According to r²SCAN with spin–orbit coupling, holes in Sr₂SnO₄ (distrontium stannate) (#64) (remark: The holes are so heavy that they may hop rather than move in bands, which the calculation assumes) has a S (600 K, doping 1e+18 cm⁻³) of 851 μV/K, a S (600 K, doping 1e+19 cm⁻³) of 653 μV/K, a S (600 K, doping 1e+20 cm⁻³) of 455 μV/K and a S (600 K, doping 1e+21 cm⁻³) of 259 μV/K. At the r²SCAN+rVV10 level, BaRuCl₆ (barium ruthenium chloride) (#15) (at 300 kelvin) shows an a-axis phonon thermal conductivity κph of 1.1 W/(m K), a lattice thermal conductivity along the b axis of 0.79 W/(m K) and a lattice thermal conductivity along the c axis of 0.99 W/(m K). According to r²SCAN with spin–orbit coupling, electrons in Y2Hf2O5S2 (I4/mmm) has a maximum PF/τ at 300 K of 5.0 ×10¹⁰ W/(m K² s), a maximum PF/τ at 600 K of 15 ×10¹⁰ W/(m K² s) and a maximum PF/τ at 900 K of 27 ×10¹⁰ W/(m K² s). According to DFT (r2SCAN), BaAl(BO₃)F₂ (barium aluminum borate difluoride) (#176) has a position of the strongest infrared absorption band of 1288 cm-1, an intensity of the strongest infrared line of 2423 km/mol, a total infrared absorption intensity of 4779 km/mol and a frequency of the highest polar LO mode of 1383 cm-1.